## gas-phase reaction SiH3(iPr) → SiH3 + iPr
ωB97M(2)//PBE0-D3(BJ) results
bond dissociation enthalpy at 298 K: 345.9 kJ mol⁻¹

## supported Ag_3 cluster on bare MgO(100), prior to any reaction with the substrate
r2SCAN+rVV10 results
remark: this method missed its lab check; the flat form isn't level
energy of the heaped or upright form less the flat-lying form: -0.18 eV

## Co at a Σ = 7 (321)[-111] symmetric tilt boundary in BCC W, solute at its minimum-energy site, area per solute 0.94 nm²
DFT (r2SCAN) results
nearest W neighbour distance from the Co solute: 2.49 Å
Bader charge of the Co solute: -0.39 e
Hirshfeld-projected local moment on the Co impurity atom: 1.43 μB
Voronoi cell volume of the Co solute: 15.0 Å^3

## the gas-phase dissociation RuBr(CO)4⁺ → RuBr(CO)3⁺ + CO
ωB97M-V//ωB97X-D3(BJ) results
remark: not checked against measurements
fragmentation energy at 0 K: 1.44 eV

## Mo-terminated A15 Mo3Al(001) / 2.7 O atoms per nm² / AlMo2-terminated A15 Mo3Al(001) junction, bottom-to-top order, close-packed directions parallel
PBEsol + Landauer transport results
remark: the same calculation in r2SCAN missed its lab check on sharp joins of pure metals; an idealized interface
resistance-area product: 1.32 fΩ m²
1 − T̄ (T̄ = mean electron transmission probability): 42.3 %
G/A (Landauer): 0.3206 ×10¹⁵ S/m²

## hydroxylated monoclinic HfO2(-111) surface (2.3 terminal OH/nm², 2.3 bridging OH/nm²), Br atom (bonded to Hf of the surface; accepting an H bond from O) of reacted HfBr4 (split into Br3Hf (on Hf and O) and Br (on Hf)), adsorption density 0.76 nm⁻²
PBEsol ΔSCF on r2SCAN+rVV10 geometries results
remark: not checked against measurements; other products may be lower
Br 3d5/2 XPS chemical shift referenced to the Br atom bonded to Hf in the free HfBr4 molecule: -3.04 eV

## gaseous ZrF4, name: zirconium tetrafluoride
binary-encounter-Bethe (BEB) theory on Hartree-Fock orbitals with an ωB97M-V threshold results
remark: not checked against measurements; Hartree-Fock's electronic state may differ from DFT's
electron-impact ionization rate constant (Maxwellian EEDF, Te = 2 eV): 1.8e-17 m³/s
electron-impact ionization rate constant (Maxwellian EEDF, Te = 3 eV): 3.1e-16 m³/s
electron-impact ionization rate constant (Maxwellian EEDF, Te = 5 eV): 3.7e-15 m³/s
electron-impact ionization rate constant (Maxwellian EEDF, Te = 10 eV): 3e-14 m³/s

## copper dialuminide [I4/mcm], V_Cu–O complex, relative to the defect-free crystal, O adjacent to 4 Al, H2O as O source and H2 as by-product, pure Cu as reservoir for the removed Cu
DFT (r2SCAN) results
remark: not checked against measurements
E_sol (no ZPE): -0.51 eV
solution energy E_sol including zero-point energy: -0.73 eV

## amorphous Si3N4 surface terminated with 4.3 NH2 and 4.3 NH per nm², etch step (*N)3Si(NH2) + HF(g) → (*N)3SiF + NH3(g) (HF replacing NH2), initial coordination shell of the reacting Si: 4 N at 1.73, 1.73, 1.79 and 1.79 Å, scissile bond 1.73 Å, supercell area 1.16 nm²
RPBE//r2SCAN+rVV10 results
remark: not checked against measurements; one patch of a glass that a learned potential made; one site of one small amorphous model; the surface is metastable, as it has a lower form
reactant adsorption energy (negative if bound): -0.64 eV

## monolayer of In2Se3 based on the α-In2Se3 structure, at +4% biaxial strain, uniform polarization reversal at fixed lattice, starting with the fourfold metal below and sixfold above, s is the path length over all atoms
r2SCAN+rVV10 results
remark: not checked against measurements
vacuum-to-vacuum electrostatic potential step (top minus bottom, s = 2.16 Å): -0.31 V
vacuum-to-vacuum electrostatic potential step (top minus bottom, s = 2.46 Å): 0.00 V

## reaction Mo(CH2CHCH2)Cp(CO)2* → Mo(CH2CHCH2)Cp(CO)* + CO* on Mo(110) precovered with 1.7 CH2CHCH2 per nm², lateral cell area: 1.75 nm²
harmonic transition-state theory on r2SCAN+rVV10//rev-vdW-DF2 results
remark: the same calculation in rev-vdW-DF2 missed its lab check on clean surfaces' barriers; may be too fast, as any rise to the separated fragments isn't counted
log10 γ (reaction probability per gas-phase collision with the surface, no blocking by the layer, 300 °C): 0.0

## first transition state in the aqueous cleavage of the Si-Si bond of SiH(SiH3)(OH)-SiH3 (a cluster model of silicon) by HF, 3 further explicit waters, etchant at 1 mol/L, associative path; at this point: Si-F forms and 2 H transfers
ωB97M-V/SMD//B3LYP-D4 results
Si(central)–Si(leaving) Wiberg index: 0.96
intrinsic atomic orbital (IAO) charge on the Si center: 0.71 e
IAO atomic charge on the departing Si atom: 0.37 e
Wiberg bond index of the forming Si–F bond: 0.24

## SiHCl* → SiCl* + H* on Ir(111)
harmonic transition-state theory on r2SCAN+rVV10//rev-vdW-DF2 results
remark: the same calculation in rev-vdW-DF2 missed its lab check on barriers; the saddle is mainly another motion than the bond's breaking
lg(k_fwd/s⁻¹) at 200 °C: 10.4
lg(k_fwd/s⁻¹) at 300 °C: 10.8
lg(k_fwd/s⁻¹) at 400 °C: 11.1
log10 of the reverse rate coefficient in s⁻¹ per surface site at 300 °C, for unit coverages of the reacting species: 3.1

## gaseous CrO2I2, name: diiododioxochromium
r2SCAN-D4//ωB97X-D3(BJ) results
remark: not checked against measurements; the double hybrid and the other functionals disagree
VIE: 9.57 eV
first adiabatic ionization energy (cation relaxes to a rearranged structure): 10.10 eV
adiabatic electron affinity EA_ad: 3.58 eV

## one Na atom on free-standing graphene with a divacancy rebuilt as three pentagons and three heptagons
r2SCAN+rVV10 results
remark: this method missed its lab check
−ΔE_ads at the most stable site, relative to the free atom: 2.21 eV
ETS (through-sheet penetration, free atom = 0): 6.81 eV
energy change on moving one Na atom from the bulk to its most stable site: -1.08 eV
transition-state energy of through-layer migration, bulk sodium as reference: 7.94 eV
energy of the most strongly bound site measured from the adatom state on the pristine sheet: -1.29 eV
energy at the top of the pass-through path measured from the adatom state on the pristine monolayer: 7.74 eV

## intermediate in the gas-phase formation of NbClF4 and Al(CH3)2F from NbF5 and Al(CH3)2Cl via ligand exchange, total spin 0, having both the existing and the new bonds
r2SCAN-D4//ωB97X-D3(BJ) results
remark: not checked against measurements
relative enthalpy ΔH at 298 K (isolated reactants taken as zero): -117.4 kJ mol⁻¹